{"compound": "Ru(CH₂CHCHCH₂)(CO)₃(g) + 11 H₂O(g) → Ru(s) + 7 CO₂(g) + 14 H₂(g)", "method": "RPBE//rev-vdW-DF2", "remark": "this method missed its lab check, putting depositions too far uphill", "electronic contribution to the reaction energy [eV]": 3.35, "Δ_rG at 200 °C, p_i = 1 bar for every gas [eV]": -3.46, "Δ_rG at 300 °C, p_i = 1 bar for every gas [eV]": -4.37, "Δ_rG at 400 °C, p_i = 1 bar for every gas [eV]": -5.31}
{"compound": "conversion of WO₂Cl₂(g) + 5 SiH₂I₂(g) into WSi₂(s) + SiCl₂(g) + 2 SiO(g) + 10 HI(g)", "method": "RPBE//rev-vdW-DF2", "remark": "this method missed its lab check, putting depositions too far uphill", "electronic contribution to the reaction energy [eV]": 8.83, "Δ_rG at 200 °C, p_i = 1 bar for every gas [eV]": 4.08, "Δ_rG at 300 °C, p_i = 1 bar for every gas [eV]": 3.20, "Δ_rG at 400 °C, p_i = 1 bar for every gas [eV]": 2.32}
{"compound": "net deposition reaction MoCl₅ (g) + 5⁄6 (CH₃)₂NNH₂ (g) -> Mo (s) + 5⁄3 HCN (g) + 5 HCl (g)", "method": "rev-vdW-DF2", "remark": "this method missed its lab check, putting depositions too far uphill", "electronic contribution to the reaction energy [eV]": 3.19, "Δ_rG at 200 °C, p_i = 1 bar for every gas [eV]": -0.64, "Δ_rG at 300 °C, p_i = 1 bar for every gas [eV]": -1.31, "Δ_rG at 400 °C, p_i = 1 bar for every gas [eV]": -1.98}
{"compound": "reaction 10/3 RhAl(s) + [RhCl(CO)2]2(g) → 4/3 Al2O3(s) + 16/3 Rh(s) + 4 C(s) + 1/3 [AlCl3]2(g)", "method": "r²SCAN+rVV10//rev-vdW-DF2", "remark": "this method missed its lab check, putting depositions too far uphill", "electronic contribution to the reaction energy [eV]": -11.53, "Δ_rG at 200 °C, p_i = 1 bar for every gas [eV]": -9.98, "Δ_rG at 300 °C, p_i = 1 bar for every gas [eV]": -9.66, "Δ_rG at 400 °C, p_i = 1 bar for every gas [eV]": -9.35}
{"compound": "the reaction MoO2Cl2(g) + 10 SiH3Cl(g) → MoSi2(s) + 6 SiCl2(g) + 2 SiO(g) + 15 H2(g)", "method": "RPBE//rev-vdW-DF2", "remark": "this method missed its lab check, putting depositions too far uphill", "electronic contribution to the reaction energy [eV]": 8.39, "Δ_rG at 200 °C, p_i = 1 bar for every gas [eV]": 0.62, "Δ_rG at 300 °C, p_i = 1 bar for every gas [eV]": -0.82, "Δ_rG at 400 °C, p_i = 1 bar for every gas [eV]": -2.28}
{"compound": "the reaction NbF5(g) + 2 SiCl4(g) + 13/2 H2(g) → NbSi2(s) + 8 HCl(g) + 5 HF(g)", "method": "optB88-vdW//rev-vdW-DF2", "remark": "this method missed its lab check, putting depositions too far uphill", "electronic contribution to the reaction energy [eV]": 9.99, "Δ_rG at 200 °C, p_i = 1 bar for every gas [eV]": 7.68, "Δ_rG at 300 °C, p_i = 1 bar for every gas [eV]": 7.13, "Δ_rG at 400 °C, p_i = 1 bar for every gas [eV]": 6.59}
{"compound": "reaction Ni(iPr-amd)2(g) + SiH2Cl2(g) → NiSi(s) + 2 CH3CH(CH3)NCCH2(g) + 2 CH3CN(g) + C2H2(g) + 4 H2(g) + 2 HCl(g)", "system": "iPr-amd: N,N'-diisopropylacetamidinate", "method": "optB88-vdW//rev-vdW-DF2", "remark": "this method missed its lab check, putting depositions too far uphill", "electronic contribution to the reaction energy [eV]": 9.12, "Δ_rG at 200 °C, p_i = 1 bar for every gas [eV]": 1.30, "Δ_rG at 300 °C, p_i = 1 bar for every gas [eV]": -0.06, "Δ_rG at 400 °C, p_i = 1 bar for every gas [eV]": -1.42}
{"compound": "reaction RhCp(CO)2(g) + 5 HCOOH(g) → Rh(s) + 12 CO(g) + 15/2 H2(g)", "method": "RPBE//rev-vdW-DF2", "remark": "this method missed its lab check, putting depositions too far uphill", "electronic contribution to the reaction energy [eV]": 11.35, "Δ_rG at 200 °C, p_i = 1 bar for every gas [eV]": 0.33, "Δ_rG at 300 °C, p_i = 1 bar for every gas [eV]": -1.54, "Δ_rG at 400 °C, p_i = 1 bar for every gas [eV]": -3.41}